DFT (r2SCAN) gives a neutral Si vacancy in 1T-SiS2 [P-3m1] a vacancy-induced change in total magnetic moment of 0.00 μ_B.

DFT (r2SCAN) gives a neutral vacancy on the O sublattice in monoclinic NaNi₃O₆ [C2/m] a vacancy-induced change in total magnetic moment of 0.00 μ_B.

DFT (r2SCAN) gives a neutral vacancy on the Si sublattice in rhombohedral AlSiS₃ [R3̄] a vacancy-induced change in total magnetic moment of 0.00 μ_B.

r2SCAN+rVV10 predicts that a neutral vacancy on the S sublattice in trigonal ZrSnS₄ [P3̄m1] has a vacancy-induced change in total magnetic moment of 0.00 μ_B.

DFT (r2SCAN) predicts that a neutral Ag vacancy in Ag2Si2O5 [Pc] has a vacancy-induced change in total magnetic moment of 1 μ_B.

DFT (r2SCAN) predicts that a neutral vacancy on the Ag sublattice in orthorhombic Li₃AgO₂ [Iba2] has a vacancy-induced change in total magnetic moment of 0.00 μ_B.

DFT (r2SCAN) gives a neutral vacancy on the Si sublattice in monoclinic LiSiBO₄ [Pc] a vacancy-induced change in total magnetic moment of 0.00 μ_B.

DFT (r2SCAN) gives a neutral Ni vacancy in ScNi2Ga [Fm-3m] a vacancy-induced change in total magnetic moment of 0.00 μ_B.

r2SCAN+rVV10 predicts that a neutral vacancy on the Se sublattice in monoclinic NaY₂GaSe₄ [C2/m] has a vacancy-induced change in total magnetic moment of 0.00 μ_B.

DFT (r2SCAN) gives a neutral vacancy on the N sublattice in tetragonal RbLaBe₄N₄ [P4/nbm] a vacancy-induced change in total magnetic moment of 0.00 μ_B.

DFT (r2SCAN) gives a neutral Se vacancy in KCuSe [P63/mmc] a vacancy-induced change in total magnetic moment of 0.00 μ_B.

DFT (r2SCAN) gives a neutral vacancy on the Se sublattice in sulvanite-type copper tantalum selenide [P4̄3m] a vacancy-induced change in total magnetic moment of 0.00 μ_B.

DFT-PBEsol predicts that a neutral vacancy on the Cd sublattice in tetragonal Na₂CdSiO₄ [I4̄] has a vacancy-induced change in total magnetic moment of 1.96 μ_B.

r2SCAN+rVV10 predicts that a neutral vacancy on the S sublattice in trigonal HfSnS₄ [P3̄m1] has a vacancy-induced change in total magnetic moment of 0.00 μ_B.

DFT (r2SCAN) predicts that a neutral vacancy on the O sublattice in orthorhombic Y₂TiSnO₇ [Imma] has a vacancy-induced change in total magnetic moment of 0.00 μ_B.

DFT (r2SCAN) predicts that a neutral vacancy on the Al sublattice in monoclinic CsAlSe₂ [C2/c] has a vacancy-induced change in total magnetic moment of 1 μ_B.

r2SCAN+U gives a neutral vacancy on the O sublattice in tetragonal Ba₂FeTiO₆ [P4/mmm] a vacancy-induced change in total magnetic moment of 1.94 μ_B.

DFT (r2SCAN) predicts that a neutral vacancy on the O sublattice in orthorhombic CaFeO₃ (calcium ferrate(IV)) [Imma] has a vacancy-induced change in total magnetic moment of 1.64 μ_B.

DFT (r2SCAN) predicts that a neutral vacancy on the Se sublattice in sulvanite-type copper niobium selenide has a vacancy-induced change in total magnetic moment of 0.00 μ_B.

DFT (r2SCAN) gives a neutral vacancy on the N sublattice in WC-type tantalum(III) nitride a vacancy-induced change in total magnetic moment of 0.00 μ_B.

DFT (r2SCAN) gives a neutral vacancy on the O sublattice in cubic perovskite strontium manganese trioxide a vacancy-induced change in total magnetic moment of 0.00 μ_B.

DFT (r2SCAN) predicts that a neutral vacancy on the O sublattice in monoclinic Ac₈(AsO₃)₇(AsO₄) [Pm] has a vacancy-induced change in total magnetic moment of 0.00 μ_B.

DFT (r2SCAN) predicts that a neutral vacancy on the O sublattice in orthorhombic TaO(AsO₄) [P2₁2₁2₁] has a vacancy-induced change in total magnetic moment of 0.00 μ_B.

r2SCAN+U predicts that a neutral vacancy on the O sublattice in orthorhombic NaVTeO₆ [Ima2] has a vacancy-induced change in total magnetic moment of 0.00 μ_B.

DFT (r2SCAN) predicts that a neutral vacancy on the Cd sublattice in monoclinic Rb₂CdHfO₄ [P2/m] has a vacancy-induced change in total magnetic moment of 0.00 μ_B.

DFT (r2SCAN) gives a neutral vacancy on the O sublattice in monoclinic ZrAs₂O₇ (zirconium pyroarsenate) [P2₁/c] a vacancy-induced change in total magnetic moment of 0.00 μ_B.

DFT (r2SCAN) predicts that a neutral vacancy on the O sublattice in orthorhombic strontium tin oxide [Pnma] has a vacancy-induced change in total magnetic moment of 0.00 μ_B.